DFT (r2SCAN) predicts that SrB₄S₇ [Pmn2₁, #31] has a calculated non-polar reference's band gap of 1.86 eV.
DFT (r2SCAN) predicts that Ag₃ZnF₇ [Cm, #8] has a calculated non-polar reference's band gap of 0.33 eV.
r2SCAN+U gives CaBi2MnO6 [R3] a calculated non-polar reference's band gap of 2.25 eV.
DFT (r2SCAN) predicts that wurtzite BeTe [P63mc] has a calculated non-polar reference's band gap of 3.01 eV.
DFT (r2SCAN) gives Sr2Al2O5 [Ima2] a calculated non-polar reference's band gap of 3.20 eV.
DFT (r2SCAN) predicts that ordered Mg₀.₂₅Zn₀.₇₅WO₄ [P2, #3] has a calculated non-polar reference's band gap of 2.86 eV.
r2SCAN+rVV10 predicts that NaB3H8 [Pmn21] has a calculated non-polar reference's band gap of 1.53 eV.
DFT (r2SCAN) gives Ca₂LaTaN₄ [Pmn2₁, #31] a calculated non-polar reference's band gap of 1.97 eV.
r2SCAN+U predicts that MgCo₂F₆ [R3, #146] has a calculated non-polar reference's band gap of 3.41 eV.
r2SCAN+U gives MoO(PO4) [Cc] a calculated non-polar reference's band gap of 0.75 eV.
r2SCAN+U gives La₃VO₆ [Cmc2₁, #36] a calculated non-polar reference's band gap of 1.50 eV.
DFT (r2SCAN) predicts that Sr2ZnPdO5 [Cmc21] has a calculated non-polar reference's band gap of 0.78 eV.
DFT (r2SCAN) gives SnB₄S₇ [Pmn2₁, #31] a calculated non-polar reference's band gap of 1.93 eV.
DFT (r2SCAN) gives brownmillerite Sr₂In₂O₅ a calculated non-polar reference's band gap of 1.18 eV.
DFT (r2SCAN) predicts that HgSO4 [Pmn21] has a calculated non-polar reference's band gap of 2.08 eV.
r2SCAN+rVV10 gives Sr₂ZnZrSe₅ [Cmc2₁, #36] a calculated non-polar reference's band gap of 0.19 eV.